Computed values

Formula & Space group & System & Theory & Remark & Result \\
\hline
Rh3Ga & Pm-3m & - & LDA & - & elastic stiffness constant C$_{44}$ 120.6 GPa; Hill-averaged Poisson ratio 0.387 \\
lithium osmium chloride (Li$_{2}$OsCl$_{6}$) & R$\bar{3}$ & ultrathin sheet, 2L & LDA & - & DOS within ~0.2 eV of E$_{F}$ 0.642 states/eV per atom; spin polarization near the Fermi level -97.20 %; maximum spin magnetic moment on a single atom 1.381 Bohr magnetons \\
TiPt$_{4}$ intermetallic & Imma & (001) slab, 14.0 Å thick & HSE06 & - & work function Φ 4.73 eV \\
WMoS$_{3}$Te & Cm & ultrathin sheet, 1 ML & rev-vdW-DF2 & doubtful & electron affinity 4.74 eV \\
potassium sodium gold antimonide (K$_{3}$NaAu$_{2}$Sb$_{2}$) & Pm & Hg at the Au position, 1 out of 8 & PBEsol & doubtful & substitutional energy 0.60 eV \\
BaIr intermetallic & R$\bar{3}$m & (11$\bar{2}$0) slab, 6.5 Å thick & HSE06 & - & work function Φ 2.25 eV \\
barium platinum copper antimonide (Ba$_{2}$PtCuSb$_{2}$) & P$\bar{6}$m2 & neutral interstitial C, supercell size: 24 atoms & HSE06 & - & DOS within ~0.4 eV of E$_{F}$ 0.249 states/eV per atom \\
TiAl$_{5}$ intermetallic & C2/m & In at the Al position (site 1 of 3), 1 out of 30 & r2SCAN & - & substitutional energy 0.80 eV \\
TiNbVIr & - & (110) film, about 13 Å thick, with Co for the outermost Ir & r2SCAN & - & DOS within ~0.2 eV of E$_{F}$ 0.915 states/eV per atom \\
chromium platinum boride (Cr$_{2}$Pt$_{6}$B) & - & (111) thin film, ~14 Å thick, indexed on the ordered crystal's axes, outermost Cr replaced by V & HSE06 & - & magnetic moment 0.68 μ_B/atom \\
scandium hafnium silicide (ScHf$_{2}$Si$_{2}$) & P4/mbm & (100) slab, 3.5 Å thick & HSE06 & - & work function Φ 3.49 eV \\
scandium indium nitride (Sc$_{2}$InN$_{3}$) & Pmmn & (010) slab, 9.1 Å thick & HSEsol & - & ionization potential (IP) 4.42 eV \\
NaLi2BiBr6 & R3 & neutral Li vacancy (site 2 of 2), 40-atom cell, from the pure elements & MACE-MPA-0 (machine-learned potential) & - & E$_{form}$ 2.76 eV \\
Ta$_{2}$Nb$_{9}$ intermetallic & C2/m & - & PET-OMat-S (machine-learned potential) & - & mean atomic volume 18.3 Å³ per atom \\
nickel selenide (Ni$_{2}$Se$_{3}$) & R$\bar{3}$c & - & PBEsol & - & compression modulus 112 GPa \\
scandium copper germanide (ScCuGe) & P31m & - & r2SCAN+SOC & - & DOS within ~0.4 eV of E$_{F}$ 0.189 states/eV per atom \\